Simulation summary

compound  space group  functional  calculated bandgap [eV]
SrSb  P63/mmc  DFT-r2SCAN  0.0
CuAlSi2As4  I-4  DFT-HSE06  1.4